Simulation summary

crystal	space group	system	theory	result
AlPtCoTi	Pmma, No. 51	-0.75% uniaxial strain along [010]	r2SCAN-L	calculated band gap 0.00 eV
Ca$_3$V$_2$O$_8$ (calcium orthovanadate)	C2/m, No. 12	-2.25% uniaxial strain along [010], other dimensions held	GGA-PBEsol	mean electron mass 1.88 electron masses